With r2SCAN, we obtain for CsPbCO3H [P-6m2] (at 4.5 GPa) a volume of 16.5 Å³/atom.
With r2SCAN, we obtain for In3B2P5 [P4/mmm] a volume of 17.3 Å³/atom.
Calculations on Ag5Al4 [No. 2] (-0.75% [001] uniaxial strain) with SevenNet-0 (machine-learned potential) yield a volume of 17.0 Å³/atom.
Calculations on BeCdHgSe3 [No. 156] with PBEsol yield a volume of 24.5 Å³/atom.